Computed values

At the r2SCAN level, SrInGeH (P3m1) shows an average electron effective mass of 0.26 m_0.

At the HSE06 level, Mg3S2SeTe3Zn3 (Cm, #8) shows an average electron effective mass of 0.19 m_0.

According to AM05, Ga3In2O3P3 (Pmm2, #25) has an average electron effective mass of 0.17 m_0.

According to PBEsol, BeCdPbS4Zn (I-4, #82) has an average electron effective mass of 0.51 m_0.

According to mBEEF, Bi2Sn2Te5 (P-3m1, #164) has an average electron effective mass of 0.15 m_0.

At the r2SCAN level, ordered BeSn0.5Si0.5P2 (I-4, #82) shows an average electron effective mass of 0.33 m_0.

According to PBEsol+D3(BJ), PbCd4Se5 (Imm2) has an average electron effective mass of 0.53 m_0.

According to mTASK, AsCsLi2 (Pmmn, #59) has an average electron effective mass of 0.46 m_0.